Simulation summary

surface reaction SiCl₃CH₃_ads → CH₃_ads + SiCl₃_ads over Mo(110) by harmonic transition-state theory on optB88-vdW//rev-vdW-DF2 (remark: the same calculation in rev-vdW-DF2 missed its lab check on barriers; the path may rise further; only an estimate, as no saddle converged; further bonds break past the saddle) → log10 of the forward rate constant in s⁻¹ (200 °C) 10.5, log10 of the forward rate constant in s⁻¹ (300 °C) 10.7, log10 of the forward rate constant in s⁻¹ (400 °C) 10.9, log10 of the backward rate constant in s⁻¹ (300 °C, per site at unit coverages) -2.2, log10 of the reaction probability per collision from the gas (300 °C) -0.1
bare W(110), ordered monolayer of the alcohol C18H38O (R-OH → RO* + ½ H2, R = octadecyl), 4.04 molecules per nm², 2 per cell by rev-vdW-DF2 (remark: this kind of calculation missed its lab check; such tilts were far too large) → mean tilt of the tails from the surface normal 45.5 degrees